Relaxed structures from a DFT study of the etch step (*Ge)GeCl3 + HCl(g) → *GeH + GeCl4(g) (HCl breaking the last Ge-Ge back bond) on Ge(111), with one H on each top Ge atom

They can include metastable forms, forms that only their symmetry keeps from distorting, and reference structures, such as a clean host or a free molecule. Many lattices were held, and may come from another functional. Learned potentials proposed many of the starting structures, and made any amorphous part.

A slab (4 Cl, 55 Ge and 18 H atoms), relaxed in r2SCAN+rVV10 with the first 27 atoms held:
77
Lattice="11.9997 0 0 -5.9999 10.3921 0 0 0 27.5" pbc="T T F"
H 0 0 6
H 4 0 6
H 8 0 6
H -2 3.464 6
H 2 3.464 6
H 6 3.464 6
H -4 6.928 6
H 0 6.928 6
H 4 6.928 6
Ge 0 0 7.541
Ge 4 0 7.541
Ge 8 0 7.541
Ge -2 3.464 7.541
Ge 2 3.464 7.541
Ge 6 3.464 7.541
Ge -4 6.928 7.541
Ge 0 6.928 7.541
Ge 4 6.928 7.541
Ge 0 2.309 8.358
Ge 4 2.309 8.358
Ge 8 2.309 8.358
Ge -2 5.773 8.358
Ge 2 5.773 8.358
Ge 6 5.773 8.358
Ge -4 9.237 8.358
Ge 0 9.237 8.358
Ge 4 9.237 8.358
Ge 0 2.313 10.797
Ge 3.999 2.307 10.789
Ge 8.005 2.309 10.79
Ge -1.995 5.772 10.796
Ge 1.996 5.77 10.803
Ge 6.005 5.771 10.802
Ge -3.995 9.24 10.791
Ge 0 9.239 10.789
Ge 4.004 9.24 10.802
Ge 2.002 1.154 11.606
Ge 6.003 1.156 11.594
Ge 10.004 1.156 11.619
Ge 0.001 4.617 11.639
Ge 4.002 4.615 11.614
Ge 8.007 4.614 11.612
Ge -1.996 8.083 11.605
Ge 2 8.083 11.612
Ge 6.008 8.083 11.622
Ge 2.005 1.147 14.041
Ge 5.996 1.151 14.027
Ge -1.993 8.088 14.041
Ge 10.004 1.155 14.063
Ge 0.004 4.618 14.089
Ge 4.004 4.573 14.066
Ge 8.008 4.612 14.053
Ge 1.969 8.103 14.063
Ge 6.046 8.101 14.078
Ge 4.006 6.925 14.738
Ge 4.006 0 14.837
Ge 7.993 0.022 14.845
Ge 6.022 3.444 14.846
Ge -3.965 6.912 14.848
Ge 0.009 0.018 14.862
Ge 1.997 3.439 14.86
Ge -1.998 3.459 14.862
Ge -0.012 6.93 14.862
H 0.04 0.044 16.403
H 4.027 0.009 16.384
H 7.945 0.039 16.388
H 2.016 3.384 16.403
H 6.019 3.401 16.39
H 9.988 3.452 16.41
H -3.908 6.899 16.388
H -0.04 6.969 16.406
Ge 3.981 6.93 17.181
Cl 2.31 5.888 18.065
Cl 5.746 5.994 18.061
Cl 3.958 8.908 18.051
H 7.025 8.086 18.446
Cl -4.107 9.037 18.488

A slab (4 Cl, 55 Ge and 18 H atoms), relaxed in r2SCAN+rVV10 with the first 27 atoms held:
77
Lattice="11.9997 0 0 -5.9999 10.3921 0 0 0 27.5" pbc="T T F"
H 0 0 6
H 4 0 6
H 8 0 6
H -2 3.464 6
H 2 3.464 6
H 6 3.464 6
H -4 6.928 6
H 0 6.928 6
H 4 6.928 6
Ge 0 0 7.541
Ge 4 0 7.541
Ge 8 0 7.541
Ge -2 3.464 7.541
Ge 2 3.464 7.541
Ge 6 3.464 7.541
Ge -4 6.928 7.541
Ge 0 6.928 7.541
Ge 4 6.928 7.541
Ge 0 2.309 8.358
Ge 4 2.309 8.358
Ge 8 2.309 8.358
Ge -2 5.773 8.358
Ge 2 5.773 8.358
Ge 6 5.773 8.358
Ge -4 9.237 8.358
Ge 0 9.237 8.358
Ge 4 9.237 8.358
Ge -0.001 2.311 10.797
Ge 4.001 2.304 10.795
Ge 8 2.31 10.794
Ge -1.999 5.773 10.797
Ge 1.995 5.77 10.797
Ge 6.001 5.771 10.794
Ge -3.998 9.239 10.793
Ge -0.003 9.239 10.795
Ge 3.998 9.239 10.794
Ge 1.999 1.154 11.615
Ge 6.004 1.155 11.618
Ge 10 1.155 11.614
Ge -0.001 4.618 11.626
Ge 4 4.613 11.605
Ge 8.002 4.618 11.614
Ge -2 8.082 11.616
Ge 1.997 8.082 11.606
Ge 6.003 8.084 11.602
Ge 4.001 4.613 14.042
Ge 1.997 8.085 14.046
Ge 5.998 8.08 14.04
Ge 1.999 1.153 14.06
Ge 5.998 1.153 14.061
Ge 9.999 1.154 14.057
Ge -0.002 4.616 14.073
Ge 8.001 4.616 14.058
Ge -2.001 8.081 14.062
Ge 2.005 3.461 14.847
Ge 5.999 3.464 14.843
Ge 4.001 6.923 14.802
Ge 7.996 6.927 14.839
Ge -2 10.39 14.849
Ge 2.001 10.389 14.844
Ge 5.999 10.385 14.838
Ge 9.998 3.46 14.855
Ge 0.003 6.929 14.85
H 4.015 6.919 16.336
H 2.022 3.462 16.398
H 5.994 3.468 16.394
H 9.997 3.455 16.405
H 0.012 6.938 16.401
H 7.993 6.929 16.39
H -2 10.388 16.4
H 2.007 10.38 16.394
H 6.002 10.379 16.389
Cl 2.439 6.142 18.555
Cl 5.435 7.934 18.561
Ge 3.949 7.014 19.757
Cl 4.847 5.501 20.929
Cl 3.069 8.479 21.001

A slab (4 Cl, 55 Ge and 18 H atoms), relaxed in r2SCAN+rVV10 with the first 27 atoms held:
77
Lattice="11.9997 0 0 -5.9999 10.3921 0 0 0 27.5" pbc="T T F"
H 0 0 6
H 4 0 6
H 8 0 6
H -2 3.464 6
H 2 3.464 6
H 6 3.464 6
H -4 6.928 6
H 0 6.928 6
H 4 6.928 6
Ge 0 0 7.541
Ge 4 0 7.541
Ge 8 0 7.541
Ge -2 3.464 7.541
Ge 2 3.464 7.541
Ge 6 3.464 7.541
Ge -4 6.928 7.541
Ge 0 6.928 7.541
Ge 4 6.928 7.541
Ge 0 2.309 8.358
Ge 4 2.309 8.358
Ge 8 2.309 8.358
Ge -2 5.773 8.358
Ge 2 5.773 8.358
Ge 6 5.773 8.358
Ge -4 9.237 8.358
Ge 0 9.237 8.358
Ge 4 9.237 8.358
Ge -0.002 2.312 10.796
Ge 4.001 2.308 10.79
Ge 8.003 2.307 10.795
Ge -1.996 5.771 10.79
Ge 2.001 5.773 10.8
Ge 6.004 5.773 10.8
Ge -3.998 9.241 10.79
Ge -0.001 9.236 10.788
Ge 4.003 9.242 10.802
Ge 2.002 1.156 11.603
Ge 6.001 1.151 11.601
Ge 10.003 1.156 11.632
Ge 0.003 4.619 11.621
Ge 4.004 4.615 11.619
Ge 8.007 4.617 11.611
Ge -1.999 8.081 11.596
Ge 2.002 8.085 11.614
Ge 6.006 8.084 11.616
Ge 6 1.147 14.036
Ge 2.009 1.153 14.038
Ge -1.995 8.089 14.029
Ge 10.003 1.153 14.08
Ge 0.003 4.614 14.065
Ge 4.006 4.568 14.074
Ge 8.01 4.618 14.051
Ge 1.968 8.099 14.066
Ge 6.042 8.101 14.069
Ge 4.007 6.922 14.737
Ge 6.032 3.442 14.843
Ge -3.969 6.921 14.849
Ge -0.02 6.922 14.848
Ge -1.995 10.389 14.832
Ge 0.018 0.017 14.858
Ge 7.994 0.012 14.86
Ge 1.989 3.444 14.86
Ge -1.997 3.464 14.857
H 0.071 0.031 16.401
H 7.95 0.021 16.404
H 1.979 3.401 16.401
H 6.073 3.394 16.382
H -1.999 3.474 16.406
H -3.933 6.94 16.394
H -0.061 6.956 16.391
H -1.992 10.366 16.378
Ge 3.985 6.919 17.181
Cl 2.256 5.951 18.042
Cl 5.668 5.839 18.057
Cl 4.064 8.879 18.079
Cl 4.106 2.466 18.443
H 4.491 3.695 18.446

A slab (4 Cl, 55 Ge and 18 H atoms), relaxed in r2SCAN+rVV10 with the first 27 atoms held:
77
Lattice="11.9997 0 0 -5.9999 10.3921 0 0 0 27.5" pbc="T T F"
H 0 0 6
H 4 0 6
H 8 0 6
H -2 3.464 6
H 2 3.464 6
H 6 3.464 6
H -4 6.928 6
H 0 6.928 6
H 4 6.928 6
Ge 0 0 7.541
Ge 4 0 7.541
Ge 8 0 7.541
Ge -2 3.464 7.541
Ge 2 3.464 7.541
Ge 6 3.464 7.541
Ge -4 6.928 7.541
Ge 0 6.928 7.541
Ge 4 6.928 7.541
Ge 0 2.309 8.358
Ge 4 2.309 8.358
Ge 8 2.309 8.358
Ge -2 5.773 8.358
Ge 2 5.773 8.358
Ge 6 5.773 8.358
Ge -4 9.237 8.358
Ge 0 9.237 8.358
Ge 4 9.237 8.358
Ge 0.004 2.306 10.792
Ge 3.998 2.308 10.795
Ge 8 2.306 10.79
Ge -2.003 5.773 10.786
Ge 2.001 5.777 10.797
Ge 6.002 5.776 10.798
Ge -4 9.243 10.797
Ge 0.001 9.233 10.793
Ge 4.004 9.235 10.801
Ge 6 1.15 11.604
Ge 2.003 1.157 11.628
Ge 10.002 1.153 11.609
Ge -0.002 4.618 11.593
Ge 4.004 4.619 11.615
Ge 8.002 4.615 11.603
Ge -2.001 8.081 11.603
Ge 2.004 8.083 11.628
Ge 6.005 8.082 11.632
Ge 6 1.144 14.041
Ge 10.001 1.151 14.047
Ge -0.009 4.618 14.025
Ge 8.005 4.614 14.04
Ge -2 8.087 14.041
Ge 2.005 1.154 14.073
Ge 4.008 4.578 14.067
Ge 1.973 8.091 14.084
Ge 6.037 8.099 14.089
Ge 6.027 3.444 14.843
Ge -1.996 3.46 14.829
Ge 1.977 3.469 14.833
Ge -0.023 6.911 14.844
Ge 4.007 6.917 14.78
Ge -0.001 0.02 14.867
Ge 8.004 0.013 14.855
Ge -3.972 6.91 14.853
Ge -1.992 10.387 14.853
H -0.009 0.045 16.409
H 8.002 0.043 16.399
H 6.057 3.422 16.387
H -1.985 3.468 16.378
H 1.936 3.511 16.374
H -3.935 6.891 16.397
H -0.053 6.887 16.388
H -1.964 10.367 16.397
Ge 4.011 6.899 17.244
Cl 4.085 4.906 18.126
Cl 2.277 7.825 18.135
Cl 5.707 7.913 18.116
H 2.682 2.694 18.394
Cl 2.269 1.49 18.557

A slab (4 Cl, 55 Ge and 18 H atoms), relaxed in r2SCAN+rVV10 with the first 27 atoms held:
77
Lattice="11.9997 0 0 -5.9999 10.3921 0 0 0 27.5" pbc="T T F"
H 0 0 6
H 4 0 6
H 8 0 6
H -2 3.464 6
H 2 3.464 6
H 6 3.464 6
H -4 6.928 6
H 0 6.928 6
H 4 6.928 6
Ge 0 0 7.541
Ge 4 0 7.541
Ge 8 0 7.541
Ge -2 3.464 7.541
Ge 2 3.464 7.541
Ge 6 3.464 7.541
Ge -4 6.928 7.541
Ge 0 6.928 7.541
Ge 4 6.928 7.541
Ge 0 2.309 8.358
Ge 4 2.309 8.358
Ge 8 2.309 8.358
Ge -2 5.773 8.358
Ge 2 5.773 8.358
Ge 6 5.773 8.358
Ge -4 9.237 8.358
Ge 0 9.237 8.358
Ge 4 9.237 8.358
Ge -0.005 2.314 10.796
Ge 3.999 2.309 10.788
Ge 8.001 2.309 10.791
Ge -1.997 5.771 10.795
Ge 1.998 5.771 10.801
Ge 6.007 5.772 10.801
Ge -3.997 9.241 10.79
Ge 0.002 9.237 10.787
Ge 4.004 9.238 10.801
Ge 1.999 1.159 11.599
Ge 6.001 1.152 11.593
Ge 9.998 1.154 11.619
Ge 0.002 4.62 11.631
Ge 4.004 4.616 11.613
Ge 8.006 4.614 11.618
Ge -1.996 8.083 11.599
Ge 2.002 8.082 11.614
Ge 6.008 8.083 11.622
Ge 5.994 1.146 14.025
Ge 2.005 1.154 14.035
Ge -1.999 8.086 14.037
Ge 9.997 1.154 14.06
Ge 0.001 4.616 14.079
Ge 4.006 4.574 14.064
Ge 8.004 4.616 14.059
Ge 1.965 8.098 14.066
Ge 6.043 8.102 14.077
Ge 4.006 6.925 14.739
Ge 0.007 0.027 14.847
Ge 7.991 0.015 14.848
Ge 6.02 3.437 14.844
Ge -1.998 10.39 14.83
Ge 1.996 3.445 14.857
Ge 9.999 3.46 14.852
Ge -3.971 6.916 14.856
Ge -0.021 6.926 14.859
H 4.024 0.008 16.376
H 7.954 0.028 16.393
H 0.03 0.08 16.386
H 2.016 3.399 16.401
H 6.017 3.378 16.387
H 9.995 3.454 16.401
H -3.923 6.917 16.396
H -0.057 6.963 16.402
Ge 4.01 6.889 17.181
Cl 5.718 5.876 18.034
Cl 2.278 5.958 18.07
Cl 4.087 8.879 18.079
H 6.521 8.939 18.453
Cl -4.215 9.191 18.464
